ωB97X-D3(BJ) gives gaseous Mo(CO)5(thf)⁺ (doublet, cation of: pentacarbonyl(tetrahydrofuran)molybdenum) a min. Mo-C distance (centre to ligand) of 2.058 Å, a max. central atom-ligand distance d(Mo-C) of 2.104 Å, a distance from the molybdenum centre to a ligand oxygen atom of 2.161 Å, a C-Mo-C bond angle (min.) of 85 degrees, a ∠(C–Mo–C)_max of 179 degrees and a smallest C–Mo–O bond angle of 91 degrees.